* Bi3S4 (C2/m): r2SCAN+rVV10 electrons per atom (filled shells, Bi 6s) 2.0, band centre from the Fermi level (filled shells, Bi 6s) -11.46 eV, electrons per atom (filled shells, Bi 6p) 2.3, electrons per atom (filled shells, S 3p) 4.6, band centre from the Fermi level (filled shells, S 3p) -3.90 eV
* AlCo2ZrSc (Imm2): r2SCAN meta-GGA electrons per atom (filled shells, Al 3p) 2.6, band centre from the Fermi level (filled shells, Al 3p) -2.81 eV
* GaV6P (Pm-3): r2SCAN meta-GGA electrons per atom (filled shells, V 3d) 4.0, band centre from the Fermi level (filled shells, V 3d) -1.51 eV, electrons per atom (filled shells, Ga 4s) 1.2, band centre from the Fermi level (filled shells, Ga 4s) -7.44 eV, electrons per atom (filled shells, Ga 4p) 2.8, band centre from the Fermi level (filled shells, Ga 4p) -2.79 eV
* Al3CoY3Si2 (P-62m): r2SCAN meta-GGA electrons per atom (filled shells, Y 4d) 2.2, band centre from the Fermi level (filled shells, Y 4d) -2.61 eV, electrons per atom (filled shells, Co 3d) 8.0, band centre from the Fermi level (filled shells, Co 3d) -1.64 eV, electrons per atom (filled shells, Al 3p) 2.2, band centre from the Fermi level (filled shells, Al 3p) -3.42 eV
* ZnAu4La2Ge3 (P-4m2): r2SCAN meta-GGA electrons per atom (filled shells, Zn 3d) 10, band centre from the Fermi level (filled shells, Zn 3d) -7.56 eV, electrons per atom (filled shells, Ge 4s) 1.5, band centre from the Fermi level (filled shells, Ge 4s) -8.91 eV, electrons per atom (filled shells, Ge 4p) 3.1, band centre from the Fermi level (filled shells, Ge 4p) -3.39 eV
* SrCaZnSn (F-43m): r2SCAN meta-GGA electrons per atom (filled shells, Zn 3d) 10, band centre from the Fermi level (filled shells, Zn 3d) -7.59 eV, electrons per atom (filled shells, Sn 5s) 1.7, band centre from the Fermi level (filled shells, Sn 5s) -7.21 eV, electrons per atom (filled shells, Sn 5p) 4.2, band centre from the Fermi level (filled shells, Sn 5p) -1.68 eV
* CdPbLi2F8 (Cmmm): r2SCAN meta-GGA electrons per atom (filled shells, Pb 6s) 0.8, band centre from the valence band top (filled shells, Pb 6s) -7.09 eV, electrons per atom (filled shells, Pb 6p) 0.7, band centre from the valence band top (filled shells, Pb 6p) -3.79 eV, electrons per atom (filled shells, Cd 4d) 9.9, band centre from the valence band top (filled shells, Cd 4d) -5.03 eV
* Li2K3F6 (Fmmm): r2SCAN meta-GGA electrons per atom (filled shells, K 3p) 6.0, band centre from the Fermi level (filled shells, K 3p) -9.47 eV, electrons per atom (filled shells, F 2p) 5.7, band centre from the Fermi level (filled shells, F 2p) -1.09 eV
* PuGd6O12 (R-3): r2SCAN+U electrons per atom (filled shells, Gd 5d) 1.2, band centre from the valence band top (filled shells, Gd 5d) -2.45 eV, electrons per atom (filled shells, Gd 4f) 7.1, band centre from the valence band top (filled shells, Gd 4f) -2.22 eV, electrons per atom (filled shells, Pu 6d) 1.6, band centre from the valence band top (filled shells, Pu 6d) -3.62 eV
* CrI2Cl (C2/m): r2SCAN+U+rVV10 electrons per atom (filled shells, Cr 3d) 4.6, band centre from the valence band top (filled shells, Cr 3d) -2.78 eV, electrons per atom (filled shells, I 5p) 5.2, band centre from the valence band top (filled shells, I 5p) -2.14 eV, electrons per atom (filled shells, Cl 3p) 5.4, band centre from the valence band top (filled shells, Cl 3p) -3.57 eV
* Ru2MgSi (Cmcm): r2SCAN meta-GGA electrons per atom (filled shells, Ru 4d) 7.7, band centre from the Fermi level (filled shells, Ru 4d) -2.50 eV, electrons per atom (filled shells, Si 3p) 2.7, band centre from the Fermi level (filled shells, Si 3p) -4.30 eV
* Ti5Si3C (P6_3/mcm): r2SCAN meta-GGA electrons per atom (filled shells, Ti 3d) 3.0, band centre from the Fermi level (filled shells, Ti 3d) -1.97 eV, electrons per atom (filled shells, Si 3p) 3.1, band centre from the Fermi level (filled shells, Si 3p) -2.99 eV, electrons per atom (filled shells, C 2p) 3.3, band centre from the Fermi level (filled shells, C 2p) -3.52 eV
* Zn2MgY2 (P4/mbm): r2SCAN meta-GGA electrons per atom (filled shells, Y 4d) 2.5, band centre from the Fermi level (filled shells, Y 4d) -1.44 eV, electrons per atom (filled shells, Zn 3d) 9.9, band centre from the Fermi level (filled shells, Zn 3d) -7.25 eV
* TaAg3Se4 (P-43m): r2SCAN+rVV10 electrons per atom (filled shells, Ag 4d) 9.7, band centre from the valence band top (filled shells, Ag 4d) -3.91 eV, electrons per atom (filled shells, Ta 5d) 3.9, band centre from the valence band top (filled shells, Ta 5d) -3.08 eV, electrons per atom (filled shells, Se 4p) 4.6, band centre from the valence band top (filled shells, Se 4p) -2.93 eV
* Rh4TiY2As3 (P-4m2): r2SCAN meta-GGA electrons per atom (filled shells, As 4s) 1.5, band centre from the Fermi level (filled shells, As 4s) -12.28 eV, electrons per atom (filled shells, As 4p) 3.6, band centre from the Fermi level (filled shells, As 4p) -4.54 eV
* AgNi6Sc12 (Im-3): r2SCAN meta-GGA electrons per atom (filled shells, Sc 3d) 1.9, band centre from the Fermi level (filled shells, Sc 3d) -1.45 eV, electrons per atom (filled shells, Ni 3d) 8.9, band centre from the Fermi level (filled shells, Ni 3d) -2.25 eV, electrons per atom (filled shells, Ag 4d) 9.7, band centre from the Fermi level (filled shells, Ag 4d) -5.06 eV
* PbCa3S4 (Pmmm): r2SCAN meta-GGA electrons per atom (filled shells, Pb 6s) 1.9, band centre from the valence band top (filled shells, Pb 6s) -6.84 eV, electrons per atom (filled shells, Pb 6p) 1.6, electrons per atom (filled shells, S 3p) 5.2, band centre from the valence band top (filled shells, S 3p) -2.38 eV
* AlLiRb2Sb2 (Ibam): r2SCAN+rVV10 electrons per atom (filled shells, Rb 4p) 6.0, band centre from the valence band top (filled shells, Rb 4p) -11.95 eV, electrons per atom (filled shells, Al 3p) 2.0, electrons per atom (filled shells, Sb 5s) 1.6, band centre from the valence band top (filled shells, Sb 5s) -8.38 eV, electrons per atom (filled shells, Sb 5p) 4.3
* Al2AuPtTi2 (P-6m2): r2SCAN meta-GGA electrons per atom (filled shells, Ti 3d) 2.9, band centre from the Fermi level (filled shells, Ti 3d) -1.92 eV, electrons per atom (filled shells, Pt 5d) 9.0, band centre from the Fermi level (filled shells, Pt 5d) -4.20 eV, electrons per atom (filled shells, Au 5d) 9.5, band centre from the Fermi level (filled shells, Au 5d) -5.92 eV
* ZrMnBa2Te5 (Cmc2_1): r2SCAN+rVV10 electrons per atom (filled shells, Ba 5p) 6.0, band centre from the valence band top (filled shells, Ba 5p) -13.11 eV, electrons per atom (filled shells, Mn 3d) 5.4, band centre from the valence band top (filled shells, Mn 3d) -2.94 eV, electrons per atom (filled shells, Zr 4d) 2.7, electrons per atom (filled shells, Te 5s) 1.8
* La2GaTe (P4/mmm): r2SCAN+rVV10 electrons per atom (filled shells, La 5d) 2.2, band centre from the Fermi level (filled shells, La 5d) -1.86 eV, electrons per atom (filled shells, La 4f) 0.1, band centre from the Fermi level (filled shells, La 4f) -1.75 eV, electrons per atom (filled shells, Ga 4s) 1.3, band centre from the Fermi level (filled shells, Ga 4s) -5.39 eV
* Y2PtSn4 (Amm2): r2SCAN meta-GGA electrons per atom (filled shells, Y 4d) 2.1, band centre from the Fermi level (filled shells, Y 4d) -2.32 eV, electrons per atom (filled shells, Pt 5d) 9.1, band centre from the Fermi level (filled shells, Pt 5d) -3.78 eV, electrons per atom (filled shells, Sn 5s) 1.4, band centre from the Fermi level (filled shells, Sn 5s) -7.69 eV
* PtIrCa2Ge4 (Amm2): r2SCAN meta-GGA electrons per atom (filled shells, Ge 4p) 3.0, band centre from the Fermi level (filled shells, Ge 4p) -3.44 eV
* Au3Pt2Ba3 (Cmcm): r2SCAN meta-GGA electrons per atom (filled shells, Ba 5p) 6.0, band centre from the Fermi level (filled shells, Ba 5p) -13.67 eV, electrons per atom (filled shells, Pt 5d) 9.5, band centre from the Fermi level (filled shells, Pt 5d) -2.29 eV, electrons per atom (filled shells, Au 5d) 9.8, band centre from the Fermi level (filled shells, Au 5d) -4.38 eV
* U2CoO6 (P321): r2SCAN+U electrons per atom (filled shells, Co 3d) 7.1, band centre from the valence band top (filled shells, Co 3d) -2.85 eV, electrons per atom (filled shells, U 6d) 1.5, band centre from the valence band top (filled shells, U 6d) -4.10 eV, electrons per atom (filled shells, U 5f) 2.5, band centre from the valence band top (filled shells, U 5f) -1.54 eV
* Ga6RhNiBa2 (R-3m): r2SCAN meta-GGA electrons per atom (filled shells, Ga 4s) 1.2, band centre from the Fermi level (filled shells, Ga 4s) -6.43 eV, electrons per atom (filled shells, Ga 4p) 2.3, band centre from the Fermi level (filled shells, Ga 4p) -3.07 eV
* Ru2Ge (Pnma): r2SCAN meta-GGA electrons per atom (filled shells, Ru 4d) 7.3, band centre from the Fermi level (filled shells, Ru 4d) -2.64 eV, electrons per atom (filled shells, Ge 4s) 1.3, band centre from the Fermi level (filled shells, Ge 4s) -9.83 eV, electrons per atom (filled shells, Ge 4p) 2.6, band centre from the Fermi level (filled shells, Ge 4p) -4.47 eV
* Al2Fe9V (P4/mmm): r2SCAN meta-GGA electrons per atom (filled shells, V 3d) 3.9, band centre from the Fermi level (filled shells, V 3d) -2.52 eV, electrons per atom (filled shells, Fe 3d) 6.8, band centre from the Fermi level (filled shells, Fe 3d) -2.74 eV, electrons per atom (filled shells, Al 3p) 2.6, band centre from the Fermi level (filled shells, Al 3p) -4.07 eV
* La2OS2 (Pnma): r2SCAN meta-GGA electrons per atom (filled shells, S 3p) 4.7, band centre from the valence band top (filled shells, S 3p) -1.36 eV
* Sc4Ti2Ga3N3 (C2/c): r2SCAN meta-GGA electrons per atom (filled shells, Sc 3d) 1.7, band centre from the Fermi level (filled shells, Sc 3d) -2.50 eV, electrons per atom (filled shells, Ti 3d) 2.6, band centre from the Fermi level (filled shells, Ti 3d) -2.35 eV, electrons per atom (filled shells, Ga 4s) 1.2, band centre from the Fermi level (filled shells, Ga 4s) -6.06 eV
* LaYInGa (F-43m): r2SCAN meta-GGA electrons per atom (filled shells, Ga 4p) 2.0, band centre from the Fermi level (filled shells, Ga 4p) -1.74 eV
* VNpKCl6 (P-31c): r2SCAN+U electrons per atom (filled shells, K 3p) 6.0, band centre from the valence band top (filled shells, K 3p) -13.29 eV, electrons per atom (filled shells, Np 6d) 1.6, electrons per atom (filled shells, Np 5f) 4.2, band centre from the valence band top (filled shells, Np 5f) -0.41 eV, electrons per atom (filled shells, V 3d) 3.6